W2Ru3Ir3 (Pm, No. 6), palladium substitutional on iridium (site 3 of 3), 1-in-12 replacement
functional: PBEsol
substitution energy: 0.68 eV

Y3Sc2In2N7 (R3m, No. 160), lanthanum substitutional on yttrium (site 1 of 3), 1-in-9 replacement
functional: r2SCAN-L
remark: doubtful: it includes the strain energy of another functional's geometry
substitution energy: 1.39 eV

CdAt3 (C2, No. 5), bromine substitutional on astatine (site 1 of 4), 1-in-24 replacement
functional: MS1
remark: doubtful: it includes the strain energy of another functional's geometry
substitution energy: -0.28 eV

ordered InAs0.75Sb0.25 (Pmm2, No. 25), tin substitutional on arsenic (site 2 of 2), 1-in-12 replacement
functional: r2SCAN
substitution energy: 1.44 eV

Zr5Al2Sb (Fmmm, No. 69), tin substitutional on antimony, 1-in-4 replacement
functional: optPBE-vdW
remark: doubtful: it includes the strain energy of another functional's geometry
substitution energy: 0.62 eV

AlB2-type YSi2, indium substitutional on yttrium, 1-in-8 replacement
functional: r2SCAN+SOC
substitution energy: 3.82 eV

Al6C3N2 (R-3m), Pt substituting for Al (next to 1 C and 3 N), 1 in 24
functional: SCAN+rVV10
remark: doubtful: it includes the strain energy of another functional's geometry
substitution energy: 5.88 eV

ordered AlAs0.75Sb0.25 (Cm, No. 8), gallium substitutional on aluminum (site 3 of 6), 1-in-24 replacement
functional: HSE06
remark: doubtful: it includes the strain energy of another functional's geometry
substitution energy: 0.36 eV

ordered Mg0.125Zn0.875O (R3m, No. 160), nickel substitutional on zinc (site 4 of 7), 1-in-21 replacement
functional: r2SCAN
substitution energy: 1.72 eV

AlSi2O6 (C222, No. 21), germanium substitutional on aluminum, 1-in-4 replacement
functional: MACE-MPA-0 (machine-learned potential)
substitution energy: 1.53 eV

RbUCuS3 (Cmcm, No. 63), selenium substitutional on sulfur (5-fold site), 1-in-18 replacement
functional: BEEF-vdW
remark: doubtful: it includes the strain energy of another functional's geometry
substitution energy: 0.42 eV

BaCu6SeTe6 (P2, No. 3), bismuth substitutional on tellurium (site 2 of 4), 1-in-12 replacement
functional: optB88-vdW
remark: doubtful: it includes the strain energy of another functional's geometry
substitution energy: 0.86 eV

MnFePt4Ga2 (P4/mmm, No. 123), aluminum substitutional on iron, 1-in-4 replacement
functional: r2SCAN+rVV10
remark: doubtful: it includes the strain energy of another functional's geometry
substitution energy: -1.52 eV

Sr3CaIrO6 (R-3c, No. 167), chlorine substitutional on oxygen, 1-in-24 replacement
functional: PBEsol
substitution energy: 1.80 eV

BaCaHf2O6 (Imm2), N substituting for O (site 2 of 3), 1 in 18
functional: HSE06
substitution energy: 5.59 eV

Cr23C6 (Fm-3m, No. 225), vanadium substitutional on chromium (12-fold site), 1-in-23 replacement
functional: PBEsol
substitution energy: -0.22 eV